Simulation summary

amorphous Ga-Zn oxide (Ga:Zn = 1:1), O atom (neighbours Ga at 1.85 Å (which has 4 O), Ga at 1.96 Å (5 O), Zn at 2.01 Å (4 O), Ga at 2.18 Å (5 O)), defect-free, quenched sample 5, 1 eV broadening, energy scale calibrated to ZnO's measured peak / r2SCAN with a full core hole (remark: not checked against measurements; a learned potential made the glass) / X-ray absorption cross-section σ at O K-edge peak 1 of 3 1.05 Mb / O K-edge XANES peak height (absolute cross section, 2nd of 3 peaks) 1.01 Mb / oxygen K-edge X-ray absorption cross section at peak 3 of 3 0.38 Mb